Simulation summary

Crystal	Symmetry	System	Method	Result	measured
post-perovskite calcium metastannate	-	(011) facet	DFT (r2SCAN)	γ_surf 1.28 J m-2	-
MgCrP2O7	P-1	temperature: 600	hybrid DFT (HSE06)	fractional four-phonon scattering rate Γ4/Γ_tot of heat-carrying phonons at 600 K from the HSE06 Boltzmann transport equation (BTE) 25.2 %; mean free path above which phonons carry half of the heat at 600 K (Boltzmann transport, HSE06) 8.9 nm	-
BSb3N	P321	-	DFT (r2SCAN)	spectral bandwidth of optical hyperbolicity 0.00 eV; C* value in CIELAB colour space 8; L* 89; color coordinate a* 3; CIE b* -7; minimum plasma energy over polarizations 0.41 eV	-
defect chalcopyrite cadmium aluminum sulfide	No. 82	-	G0W0@r²SCAN (with r²SCAN's spin-orbit coupling added)	calculated min. direct gap (G0W0, incl. SOC) 4.71 eV; calculated G0W0+SOC direct–fundamental gap difference 0.04 eV	-
monoclinic Mg2Pd3O8	No. 12	wavelength: 193	HSE06 with independent particles	absorption coefficient α at λ = 193 nm from the HSE06 band structure 130.26 per μm; independent-particle optical dielectric constant from the HSE06 band structure 5.97; constringence from HSE06 hybrid-functional bands 9.7	-
(NO)(PF6)	P1	-	hybrid DFT (HSE06)	calculated electronic band gap 4.84 eV	-
ScTiN2	I41/amd	-	DFT (r2SCAN)	ρ 4.86 g cm⁻³; energy above the lowest-energy combination of other phases 26 meV/atom; crystal binding energy relative to isolated atoms 6.61 eV per atom; total density of states (TDOS) at EF 0.33 per eV per atom	-
hexagonal Sc2OS	No. 194	(0001) facet	r²SCAN+rVV10	γ_surf 1.20 J m-2	-
tetragonal AgZn2AlTe4	No. 121	-	r²SCAN's bands fitted to HSE06's (with spin-orbit coupling)	bandgap of the input band structure (HSE06 with SOC) 1.85 eV	-
cubic Co4Zn9	No. 217	-	DFT (r2SCAN)	ρ 8.09 g cm⁻³; energy above the lowest-energy combination of other phases 21 meV/atom; crystal binding energy relative to isolated atoms 2.52 eV per atom; total density of states (TDOS) at EF 0.38 per eV per atom	-
β-gallium monosulfide	No. 194	-	DD-RSH-CAM with spin-orbit coupling	calculated electronic band gap 2.49 eV	band gap 2.5 eV
orthorhombic Ba11InSb2As7	No. 45	-	r²SCAN+rVV10	incompressibility 33 GPa	-
orthorhombic LaMnB4	No. 65	-	DFT (r2SCAN)	incompressibility 153 GPa	-
CsPbO2	C2	-	DFT (r2SCAN)	magnetic moment 0.00 μB/atom	-
Sn2GeOsS4	P1	-	DFT (r2SCAN)	heat of formation -0.36 eV per atom	-
AlGeO3	C2/m	-	r²SCAN0	volume per atom 10.4 Å^3/atom	-